DFT results

Co3Si2 [P-6m2], (11-20) surface, 3.8 Å film
functional: GGA-PBEsol
mean nearest-neighbour distance: 2.279 Å
slab thickness between the outermost nuclei: 2.259 Å
shortest interatomic distance: 2.279 Å

HfSiC2, (11-20) film, about 10 Å thick (on the ordered crystal's own axes)
functional: HSE
theoretical Eg: 1.49 eV